Simulation summary

| Crystal | Space group | Case | Method | Remark | Result |
|---|---|---|---|---|---|
| trigonal Mn3S2Te | P3m1, trigonal | with the lattice vectors of Cd3S2Te | r²SCAN | - | largest on-site spin moment 4.520 μB |
| cubic Mn4AuNi3O12 | Im-3, cubic | - | r²SCAN | - | largest on-site spin moment 3.120 μB |
| MnFeBr4 | - | 2D sheet | PBEsol+U | - | largest on-site spin moment 4.586 μB |
| trigonal Nb2TiO6 | P-3m1, trigonal | - | PBEsol | - | largest on-site spin moment 0.489 μB |
| H12CuSnN2O6 | P-1 | +1.5% biaxial strain in the (100) plane | r2SCAN+D3(BJ) | - | largest on-site spin moment 0.642 μB; strain energy Es 0.592 meV atom⁻¹; average in-plane normal stress (+ tensile, − compressive) 1.395 GPa |
| orthorhombic CrNbO4 | Pmn2_1, orthorhombic | - | HSEsol | - | largest on-site spin moment 2.347 μB |
| monoclinic TaVS5 | Pm, monoclinic | at 0.5 gigapascals | SCAN | doubtful | largest on-site spin moment 1.005 μB |
| GdCuPbSe3 | Pnma | - | PBE+U | - | largest on-site spin moment 6.870 μB |